DFT results

Zr2NiPb (space group P21/m) was studied in DFT (LDA), where its D(E) averaged from about 0.2 eV below to about 0.2 eV above E_F equals 1.063 states/eV per atom.
hexagonal ZrTiNSe (space group P6̄m2, hexagonal) was studied in BEEF-vdW, where its D(E) averaged from about 0.2 eV below to about 0.2 eV above E_F equals 0.445 states/eV per atom.
Within r²SCAN-L, rhombohedral TiMo₄ (space group R3̄m, rhombohedral) is found to have a D(E) averaged from about 0.2 eV below to about 0.2 eV above E_F of 0.539 states/eV per atom.
hexagonal TaTi₂C (space group P6₃/mmc, hexagonal) was studied in DFT-r2SCAN, where its D(E) averaged from about 0.2 eV below to about 0.2 eV above E_F equals 0.861 states/eV per atom.